DFT results

We ran TASK on an O vacancy near the o-Hf0.5Zr0.5O2(100)/a-Al2O3 interface (d = 2.1 Å from interface 2 into the orthorhombic Hf0.5Zr0.5O2 layer, nearest neighbours 1 Hf, 2 Zr) (remark: one site in one model; the same calculation in HSE06 missed its lab check) and found that its transition level above valence band of orthorhombic Hf0.5Zr0.5O2 (+2/+1) is 3.00 eV, its transition level above valence band of orthorhombic Hf0.5Zr0.5O2 (+1/0) is 3.59 eV and its transition level above valence band of orthorhombic Hf0.5Zr0.5O2 (0/-2) is 4.73 eV. We ran TASK on an O vacancy with 2 N in place of 2 O beside it near the interface of orthorhombic Hf0.5Zr0.5O2(100) on amorphous SiO2 (0.7 Å into the orthorhombic Hf0.5Zr0.5O2 from interface 1) (remark: one site in one model; a metastable level in HSE06; involves a charge at which two N have bonded as N2 or its anion; includes a wider rearrangement of the stack; its depth differs with its charge; the same calculation in HSE06 missed its lab check) and found that its transition level above valence band of orthorhombic Hf0.5Zr0.5O2 (+6/+5) is 1.81 eV.